Task: estimate the B1WC result for triclinic PtTeSe3S (space group P1, triclinic).
Answer: calculated energy gap 0.76 eV

Task: estimate the TM result for the (11-20) surface of Sc4C2SbTe (space group P-6m2) (5.2 Å film) (remark: doubtful: it includes the strain energy of another functional's geometry).
Answer: surface formation energy 1.61 J m-2

Q: What does DFT-r2SCAN give for the (11-20) surface of CsCrVCl6 (space group P312) (9.3 Å film)?
A: The total magnetic moment per atom is 0.67 μB per atom.

Q: What does DFT-PBEsol give for trigonal V3CoNi2Si3 (space group P3m1, trigonal)?
A: The lowest Γ-point phonon frequency excluding acoustic modes (imaginary reported as negative) is 87.29 cm^-1.

Q: What does r2SCAN50 give for stannite-type Cu2CdGeTe4?
A: The calculated maximum gap around the Fermi energy is 3.083 eV and the calculated energy gap between occupied and unoccupied states is 3.083 eV.

Task: estimate the DFT-HSE06 result for a neutral Al-on-Nb antisite (site 2 of 5) in Nb12Al3Sn (space group Pmmm) (32-atom cell, from the pure elements) (remark: doubtful: it includes the strain energy of another functional's geometry).
Answer: energy of formation -0.35 eV

Q: What does DFT-HSE06 give for a Pd(i)⁰ center in trigonal Pd13Tl9 (space group P-3m1, trigonal) (44-atom cell, Tl-rich) (remark: doubtful: it includes the strain energy of another functional's geometry)?
A: The energy of formation is 1.25 eV.

Q: What does r2SCAN+D3(BJ) give for a Te(S) center (site 1 of 4) in 6R-tantalum(IV) sulfide (1 in 16) (remark: doubtful: the cells may differ in a second way, such as a distortion that only some of them made, so their differences needn't come from the stated change)?
A: The DOS within ~0.4 eV of E_F is 0.480 states/eV per atom.

Q: What does PBEsol+DMFT give for Mn2FeGa (space group P4/mmm)?
A: The maximum PM-phase persistent d-shell moment is 2.062 μ_B and the instantaneous d-shell moment (maximum over sites) is 2.728 μ_B.

Task: estimate the SCAN+rVV10 result for As substituting for Te (site 4 of 4) in HfSnS2Te2 (space group P3m1) (1 in 12).
Answer: DOS within ~0.4 eV of E_F 0.284 states/eV per atom

Q: What does DFT (LDA) give for Au substituting for Ag (4-fold site) in BaAg2BiP (space group P4/nmm) (1 in 16) (remark: doubtful: it includes the strain energy of another functional's geometry)?
A: The substitution energy is -0.07 eV.

Q: What does DFT-PBEsol give for tetragonal ScNiAlN (space group P4/nmm, tetragonal)?
A: The DOS within ~0.2 eV of E_F is 0.442 states/eV per atom, the Hill-averaged shear modulus G_H is 59.03 GPa, the Hill-averaged Young's modulus is 156.9 GPa, the elastic stiffness coefficient c11 is 201.9 GPa, the elastic stiffness coefficient c12 is 132.7 GPa and the elastic stiffness coefficient c13 is 110.7 GPa.

Task: estimate the MACE-MPA-0 (machine-learned potential) result for rhombohedral CdInPSe (space group R3m, rhombohedral).
Answer: atomic volume 27.9 Å^3/atom

Task: estimate the SOGGA11 result for Zr3TiTa4Ge4 (space group Amm2).
Answer: atomic volume 18.9 Å^3/atom

Task: estimate the r2SCAN0 result for MgP2 (space group P43212).
Answer: calculated maximum gap around the Fermi energy 2.952 eV and calculated energy gap between occupied and unoccupied states 2.952 eV

Q: What does DFT-r2SCAN give for hexagonal VWRh6 (space group P-6m2, hexagonal)?
A: The lattice parameter a is 5.426 Å and the c is 4.311 Å.